Calculated properties

When In2Ga2P3As (space group Cm) is calculated with PET-OMat-S (machine-learned potential), the cell volume per atom is 24.4 Å³ per atom. We ran GGA-PBEsol on the point defect Mo_Fe (site 4 of 4) in Co2Fe9Mn (space group P4/mmm, No. 123) (1 of 18 replaced) and found that its DOS within ~0.4 eV of EF is 0.896 states/eV per atom, its near-EF spin polarization is 8.31 %, its net magnetic moment of the simulation cell (spin only) is 47.47 μ_B and its largest local spin magnetic moment μ_spin is 2.563 μ_B.